CH₂CCHC(CH₂)O* → CH₂C(O)CHCCH* + H* on Al/Ru-terminated RuAl(110)
functional: optB88-vdW//rev-vdW-DF2
remark: the same calculation in rev-vdW-DF2 missed its lab check
activation barrier from the adsorbed reactant: 0.27 eV

bond scission in CHCHCCHCHCHC* to give CHCCHCHCHC* and CH* on NiSi(010) with a mixed Ni–Si termination (axis convention b < a < c)
functional: r2SCAN+rVV10//rev-vdW-DF2
remark: the same calculation in rev-vdW-DF2 missed its lab check; the surface itself rearranges; the barrier may be too low, as DFT didn't follow the whole path
activation barrier from the adsorbed reactant: 1.44 eV

dissociation of adsorbed SiClF₂ into adsorbed SiF₂ and Cl on Mo/Si-terminated tetragonal MoSi₂(110)
functional: optB88-vdW//rev-vdW-DF2
remark: the same calculation in rev-vdW-DF2 missed its lab check
activation barrier from the adsorbed reactant: 0.04 eV

dissociation of adsorbed SiH₂Cl₂ into adsorbed SiHCl₂ and adsorbed H on Ni-terminated δ-Ni₂Si(100), axes ordered b < a < c, at a CO precoverage of 5.7 nm⁻², surface cell area 1.05 nm²
functional: RPBE//rev-vdW-DF2
remark: the layer rearranges into a higher form than its reference, and a lower one may exist; an adsorbed state may be short-lived
activation barrier from the adsorbed reactant: 0.06 eV

reaction SiH3N(CH3)2* → N(CH3)2* + SiH3* on Co/Si-terminated CoSi(100) precovered with 3.4 N(CH3)2 per nm², surface cell area 1.17 nm²
functional: RPBE//rev-vdW-DF2
remark: the layer rearranges into a higher form than its reference, and a lower one may exist; it may split as it lands; the barrier may be too high, as the path starts above the reactants' lowest state; the reactant is unbound in this method, so this means little
activation barrier from the adsorbed reactant: 1.60 eV

the reaction SiH2I2* → SiHI2* + H* on Si/Ti-terminated C54-TiSi2(131) (axes a < b < c)
functional: r2SCAN+rVV10//rev-vdW-DF2
remark: the same calculation in rev-vdW-DF2 missed its lab check; an adsorbate has partly split; it probably has a faster way to split
activation barrier from the adsorbed reactant: 0.36 eV

reaction Al(C2H5)3* → Al(C2H5)2* + C2H5* on Al/Ni-terminated NiAl(110) precovered with 3.0 (EtCp) per nm², surface cell area 1.64 nm²
functional: r2SCAN+rVV10//rev-vdW-DF2
remark: the same calculation in rev-vdW-DF2 missed its lab check on clean surfaces' barriers; it may split as it lands
activation barrier from the adsorbed reactant: 1.72 eV

the reaction SiHBr* → SiBr* + H* on Si-terminated ZrSi2(021) (axes c < a < b)
functional: rev-vdW-DF2
remark: this method missed its lab check
activation barrier from the adsorbed reactant: 0.27 eV

reaction Cu(CH3C(O)CHC(CH2)O)(acac)* → Cu(acac)* + CH3C(O)CHC(CH2)O* on Al/Cu-terminated θ-CuAl2(101), acac: acetylacetonate
functional: RPBE//rev-vdW-DF2
remark: the saddle has no imaginary mode on a rigid slab; further bonds break past the saddle
activation barrier from the adsorbed reactant: 0.02 eV

the reaction SiHOC(CH3)(CHC(CH3)(O))* → acac* + SiH* on Ru(10-11), acac: acetylacetonate
functional: rev-vdW-DF2
remark: this method missed its lab check
activation barrier from the adsorbed reactant: 0.46 eV

reaction AlH3(N(CH3)3)* → AlH3* + N(CH3)3* on Ir(111) precovered with 2.5 Me-amd per nm², 1.61 nm² cell, Me-amd: N,N'-dimethylacetamidinate
functional: r2SCAN+rVV10//rev-vdW-DF2
remark: the same calculation in rev-vdW-DF2 missed its lab check on clean surfaces' barriers; it may split as it lands; the barrier may be too high, as the path starts above the reactants' lowest state
activation barrier from the adsorbed reactant: 1.64 eV

reaction MoH2Cp2* → MoHCp2* + H* on Mo(110) precovered with 4.6 NH per nm², surface cell area 1.75 nm²
functional: optB88-vdW//rev-vdW-DF2
remark: the same calculation in rev-vdW-DF2 missed its lab check on clean surfaces' barriers; an adsorbate's ring lies on the surface, and has nearly left its metal
activation barrier from the adsorbed reactant: 0.13 eV

elementary step SiHCl₃* → SiHCl₂* + Cl* on the Si-precovered (15.8 per nm²) Si-terminated PtSi(011) surface, axes b < a < c, surface cell area 1.58 nm²
functional: rev-vdW-DF2
remark: this method missed its lab check on clean surfaces' barriers; the search may have missed a lower arrangement of the layer; the saddle is mainly another motion than the bond's breaking
activation barrier from the adsorbed reactant: 0.48 eV
energy of the transition state relative to the gas-phase reactant: 0.04 eV

the reaction CH3OH* → CH3* + OH* on Rh(111) precovered with 3.0 PF3 per nm², 1.01 nm² cell
functional: rev-vdW-DF2
remark: this method missed its lab check on clean surfaces' barriers
activation barrier from the adsorbed reactant: 1.83 eV
reverse activation barrier from the separately adsorbed products: 1.90 eV
energy of the transition state relative to the gas-phase reactant: 1.04 eV
energy of the transition state less that on the clean surface, both relative to the gas: -0.13 eV

bond scission step AlCl₃* → AlCl₂* + Cl* on the Al/Co-terminated (110) facet of CoAl decorated with Al adatoms at 14.3 nm⁻², surface cell area 0.91 nm²
functional: r2SCAN+rVV10//rev-vdW-DF2
remark: the same calculation in rev-vdW-DF2 missed its lab check on clean surfaces' barriers; the slab's lower magnetic state isn't used
activation barrier from the adsorbed reactant: 0.21 eV
energy of the transition state relative to the gas-phase reactant: -2.15 eV

reaction Hf(N(CH3)2)(Cp)* → Hf(Cp)* + N(CH3)2* on Hf/N-terminated HfN(100)
functional: r2SCAN+rVV10//rev-vdW-DF2
remark: the same calculation in rev-vdW-DF2 missed its lab check
activation barrier from the adsorbed reactant: 1.72 eV

reaction CH3* → CH2* + H* on Al-terminated Al3Ta(110) precovered with 8.6 CH3 per nm², surface cell area 1.4 nm²
functional: optB88-vdW//rev-vdW-DF2
remark: the same calculation in rev-vdW-DF2 missed its lab check on clean surfaces' barriers; the layer has a lower arrangement that the search missed; the layer rearranges into a higher form than its reference, and a lower one may exist; a lower path, on which other bonds change too, may exist; the barrier may be too low, as DFT didn't follow the whole path
activation barrier from the adsorbed reactant: 0.84 eV
energy of the transition state less that on the clean surface, both relative to the gas: 0.50 eV

CHNH(ads) → HCN(ads) + H(ads) on Al/Cu-terminated η2-CuAl(001) in the b < c < a axis setting
functional: optB88-vdW//rev-vdW-DF2
remark: the same calculation in rev-vdW-DF2 missed its lab check
activation barrier from the adsorbed reactant: 1.70 eV

the reaction SiH3Cl* → SiH3* + Cl* on Si-terminated NiSi2(111) precovered with 1.7 PF3 per nm², 1.15 nm² cell
functional: optB88-vdW//rev-vdW-DF2
remark: the same calculation in rev-vdW-DF2 missed its lab check on clean surfaces' barriers; only an estimate, as no saddle converged
activation barrier from the adsorbed reactant: 0.52 eV
energy of the transition state less that on the clean surface, both relative to the gas: -0.16 eV

decomposition step of surface-bound cyclic CH₂CH₂CH₂CH₂CH to cyclic CH₂CH₂CH₂CHCH plus adsorbed H on Pt(111)
functional: rev-vdW-DF2
remark: this method missed its lab check
activation barrier from the adsorbed reactant: 0.49 eV

reaction ScCp3* → Sc(cyclo[CCHCHCHCH])Cp2* + H* on Al/Sc-terminated Al3Sc(111) precovered with 6.9 CH3 per nm², surface cell area 2.03 nm²
functional: rev-vdW-DF2
remark: this method missed its lab check on clean surfaces' barriers; the surface itself rearranges; the layer rearranges into a higher form than its reference, and a lower one may exist
activation barrier from the adsorbed reactant: 1.27 eV
energy of the transition state relative to the gas-phase reactant: 0.67 eV

decomposition of adsorbed MoI₄ to adsorbed MoI₃ and adsorbed I on silicon-terminated Mo₃Si(110) with 8.9 preadsorbed silicon atoms per square nanometer, surface cell area 1.35 nm²
functional: r2SCAN+rVV10//rev-vdW-DF2
remark: the same calculation in rev-vdW-DF2 missed its lab check on clean surfaces' barriers
activation barrier from the adsorbed reactant: 0.18 eV
energy of the transition state relative to the gas-phase reactant: -2.53 eV
energy of the transition state less that on the clean surface, both relative to the gas: 0.98 eV

bond cleavage in SiBr₃CH₃* to yield SiBr₃* and CH₃* on the Si-terminated HfSi(210) slab (bulk cell with b < c < a)
functional: optB88-vdW//rev-vdW-DF2
remark: the same calculation in rev-vdW-DF2 missed its lab check; the path may rise further; only an estimate, as no saddle converged; further bonds break past the saddle
activation barrier from the adsorbed reactant: 0.10 eV
energy of the transition state relative to the gas-phase reactant: -0.88 eV

reaction AlCpCl* → AlCl* + (Cp)* on Al-terminated Ni2Al3(10-11)
functional: RPBE//rev-vdW-DF2
remark: the saddle has no imaginary mode on a rigid slab
activation barrier from the adsorbed reactant: 0.38 eV